When monolayer HfS2 on Td-WTe2 is calculated with r2SCAN+rVV10 with HSE06 band edges (remark: this method failed a lab check: a barrier's change between two contacts, against spectra), the electron injection barrier is 0.257 eV and the hole injection barrier is 1.796 eV.
We ran r2SCAN+rVV10 with HSE06 band edges on Pm-3m FeNi3(110) on Ia-3 AgSbF6(110) (remark: this method failed a lab check: a barrier's change between two metals on one substrate) and found that its electron injection barrier is 1.55 eV and its hole injection barrier is 1.79 eV.
We ran r2SCAN with HSE06 band edges on iridium monosilicide/silicon(111), with segregated Sb (remark: this method failed its lab check) and found that its electron injection barrier is 0.12 eV and its hole injection barrier is 1.00 eV.
When monoclinic dicopper tin trisulfide (010) contacted by cubic cobalt monosilicide (110) is calculated with r2SCAN+rVV10 with HSE06 band edges (remark: this method failed a lab check: a barrier's change between two metals on one substrate), the electron injection barrier is -0.03 eV and the hole injection barrier is 0.64 eV.
When the baddeleyite-type hafnium oxide (−111)–cobalt aluminide (110) interface is calculated with r2SCAN+rVV10 with HSE06 band edges, the electron injection barrier is 1.98 eV.
We ran r2SCAN+rVV10 with HSE06 band edges on Pm-3m AuZn(110) on C2/m Ga2O3(100) (remark: this method failed a lab check: a barrier's change between two metals on one substrate) and found that its electron injection barrier is 0.42 eV and its hole injection barrier is 3.75 eV.
We ran r2SCAN+rVV10 with HSE06 band edges on P63/mmc PdTe(10-10) on Pnma SrY2O4(001) (remark: this method failed a lab check: a barrier's change between two metals on one substrate) and found that its electron injection barrier is 2.73 eV and its hole injection barrier is 2.57 eV.
We ran r2SCAN with HSE06 band edges on ScNi/silicon(110) (remark: this method failed its lab check) and found that its electron injection barrier is 0.19 eV and its hole injection barrier is 0.93 eV.
We ran r2SCAN with hybrid band edges on amorphous Hf0.9Be0.1O1.9 on monolayer MoSe2 (remark: a learned potential made the glass; this method failed its lab check) and found that its conduction band discontinuity (Hf₀.₉Be₀.₁O₁.₉ minus MoSe₂) is 1.829 eV and its valence band discontinuity (barrier for holes from MoSe₂ into Hf₀.₉Be₀.₁O₁.₉) is 2.462 eV.
When cubic cadmium sulfide (100) contacted by tetragonal SrNb₄O₆(001) is calculated with r2SCAN+rVV10 with HSE06 band edges (remark: this method failed a lab check: a barrier's change between two metals on one substrate), the electron injection barrier is -0.26 eV and the hole injection barrier is 2.37 eV.
When monoclinic copper germanium selenide (010) contacted by rhombohedral Ti₅Al₂C₃(0001) is calculated with r2SCAN+rVV10 with HSE06 band edges (remark: this method failed a lab check: a barrier's change between two metals on one substrate), the electron injection barrier is -0.19 eV and the hole injection barrier is 0.68 eV.
When tetragonal copper gallium telluride (110) contacted by cubic nickel monoaluminide (110) is calculated with r2SCAN+rVV10 with HSE06 band edges (remark: this method failed a lab check: a barrier's change between two metals on one substrate), the electron injection barrier is 0.60 eV and the hole injection barrier is 0.60 eV.